Calculated properties

| Formula | System | Method | Remark | Result |
|---|---|---|---|---|
| amorphous Al2O3 | one Ne atom, at one cell's lowest site, centred 2.51 Å from the nearest atom of the undisturbed glass, closest contact Ne to O 2.60 Å | rev-vdW-DF2 on r2SCAN+rVV10 geometries | not checked against measurements; a learned potential made the glass | E_sol (vs. free gas, < 0 if bound) 0.33 eV |
| elementary step Rh(CH2CHCHCH2)* + O* → Rh(CH2CHCCH2)* + OH* on Rh(111) | - | optB88-vdW//rev-vdW-DF2 | this method puts whole depositions too far uphill | reaction energy at infinite separation of the adsorbed species 0.24 eV |
| gas-phase fragmentation of the AsI anion to I⁻ and neutral As | - | ωB97M-V//ωB97X-D3(BJ) | not checked against measurements | energy change on dissociation at 0 K 0.60 eV |
| ferroelectric orthorhombic HfO2 | nickel interstitial defect | DFT-r2SCAN | a lower state may be missing | Ni site-projected magnetic moment inside the PAW augmentation sphere, defect charge +3 0.79 Bohr magnetons; Ni site-projected magnetic moment inside the PAW augmentation sphere, defect charge +2 1.50 Bohr magnetons; Ni site-projected magnetic moment inside the PAW augmentation sphere, defect charge +1 0.86 Bohr magnetons |